Calculated properties

| compound | symmetry | experimental value | theory | remark | E_f [eV per atom] |
|---|---|---|---|---|---|
| Hf2Pd3Ag | P4mm | - | SevenNet-0 (machine-learned potential) | - | -0.64 |
| Y2Ga2Se | R-3m | - | PBEsol | - | -1.22 |
| Cu3Au-type ZrPt3 | - | ZrPt3 (P63/mmc): formation enthalpy = -552 kJ/mol (298 K) | RPA@r2SCAN | - | -1.09 |
| Ru8Ge | I4/mmm | - | r2SCAN+rVV10 | doubtful: it includes the strain energy of another functional's geometry | 0.06 |
| Na3SF | Pm-3m | - | r2SCAN | - | -1.92 |
| ZnSc2GeO6 | P4/mmm | - | r2SCAN | - | -2.13 |
| Zn3CdHfO6 | R3m | - | PBEsol | - | -1.67 |
| Au4Ga3Pb3 | P3m1 | - | WC | doubtful: it includes the strain energy of another functional's geometry | -0.14 |
| Ge5Te7 | C2/m | - | r2SCAN | - | 0.02 |
| CuGa2AlO5 | P3m1 | - | MACE-MPA-0 (machine-learned potential) | doubtful: it includes the strain energy of another functional's geometry | -1.80 |
| PbHgZn2Te4 | P3m1 | - | r2SCAN+D3(BJ) | doubtful: it includes the strain energy of another functional's geometry | -0.33 |
| FeRh2Ga3 | P4/mmm | - | PBEsol | - | -0.53 |